{"formula": "WMoN2", "sg": "P-3m1", "case": "(10-10) surface, 9.8 Å film", "xc": "LDA", "calculated energy gap [eV]": 0.00}
{"formula": "CaCu5-type YNi5", "xc": "LDA", "calculated energy gap [eV]": 0.00, "lab value": "band gap 0 eV (Haucke compound, a metal, no gap)"}
{"formula": "cubic CsRbSnCl6", "sg": "F-43m, cubic", "xc": "r²SCAN", "calculated energy gap [eV]": 3.12}
{"formula": "ilmenite NaSbO3", "xc": "HSE06@PBE", "calculated energy gap [eV]": 4.68, "lab value": "band gap 3.6 eV (ilmenite)"}